rev-vdW-DF2 run on WMoSe3Te, two-dimensional crystal finished: calculated band gap = 1.36 eV
LAK run on BaCaTi2O6 (P4/mmm) finished: calculated band gap = 2.42 eV
PBEsol+D3 run on ilmenite-type cadmium metastannate, under biaxial strain of -1.5% in the (0001) plane finished: calculated band gap = 1.00 eV; vs experiment: unstrained CdSnO3 (ilmenite, R-3): band gap = 3.07 eV
HSE06@PBE run on NaLi2O3 (Amm2, no. 38) finished: calculated band gap = 4.18 eV
HSE06@PBE run on GaY3N4 (P3m1) finished: calculated band gap = 1.74 eV
revPBE run on HfTi2O6 (I4/mmm) finished: calculated band gap = 1.35 eV
WC run on HfZrTi2O8 (C2/m, no. 12) finished: calculated band gap = 1.99 eV
MS2 run on WZrS4 (C2, no. 5) finished: calculated band gap = 0.00 eV
LDA (VWN) run on AgIn (C2/m, no. 12), +3% biaxial strain in (001), no Poisson relaxation finished: calculated band gap = 0.00 eV
PBE0@PBE run on HfZr3O8 (Pmm2) finished: calculated band gap = 6.90 eV
PBE run on Pb3CdSe4 (C2/m, no. 12), +3% biaxial strain in (100), no Poisson relaxation finished: calculated band gap = 0.80 eV
PBE+D3(BJ) run on CuAu-ordered GaAlAs2 (P-4m2), +1.5% uniaxial strain along [100] finished: calculated band gap = 1.03 eV
PBE run on PtPbCSn (P3m1, no. 156) finished: calculated band gap = 0.00 eV
r2SCAN run on Co4NiGe (P-6m2, no. 187), under 2.5 GPa finished: calculated band gap = 0.00 eV
PBE+D3(BJ) run on WMo3Se8 (P-6m2), +0.5% uniaxial strain along [1-100] finished: calculated band gap = 0.74 eV
HSE06@PBE run on CaMgOS (R3m) finished: calculated band gap = 3.29 eV
HSE06 run on SnSi2GeO8 (C2), +2.4% uniaxial strain along [010] finished: calculated band gap = 5.31 eV
TPSS run on SnPtS2Te2 (P2/m, no. 10), under biaxial strain of +1.5% in the (001) plane finished: calculated band gap = 0.00 eV
HSE06@PBE run on Cs2NaAuCl6 (I4/mmm), -1.2% biaxial strain in the (110) plane finished: calculated band gap = 2.12 eV
PBEsol run on PtNiSi2 (Pmn2_1, no. 31), under 3 GPa finished: calculated band gap = 0.00 eV
r2SCAN run on GeSi3 (C2/m), at 3 GPa finished: calculated band gap = 0.68 eV
BLYP run on HfTi2VO8 (Pm, no. 6) finished: calculated band gap = 0.27 eV
r²SCAN+rVV10 run on ordered MoS0.75Se1.25 (P3m1, no. 156) finished: calculated band gap = 0.68 eV
r2SCAN run on WNbAl10 (P312, no. 149), uniaxial ε_[0001] = -3%, ε⊥ = 0 finished: calculated band gap = 0.00 eV